Simulation summary

formula	space group	system	method	remark	result
monoclinic In₅Al₂As₄Sb₃	Cm, monoclinic	neutral arsenic-on-antimony antisite (next to 4 In), simulation box of 28 atoms	evGW0@r2SCAN	-	calculated width of the largest electronic gap close to E_F 0.420 eV; calculated highest occupied to lowest unoccupied eigenvalue gap 0.420 eV
hexagonal CeCuAl intermetallic	P6̄2m, hexagonal	-	rMS-RPBEl	doubtful	volume 20 Å3/atom
tetragonal TiTa₈ intermetallic	I4/mmm, tetragonal	-	EAM (force field)	-	isotropic shear modulus μ (Hill approximation) 64.43 GPa; VRH Young's modulus 172.6 GPa; c11 237.0 GPa; c12 150.0 GPa; c13 149.7 GPa; c33 240.4 GPa
SrCa2Mg9	R-3m	neutral Mg vacancy (site 3 of 3), 48-atom cell	HISS	-	DOS near E_F (about ±0.4 eV) 0.493 states/eV per atom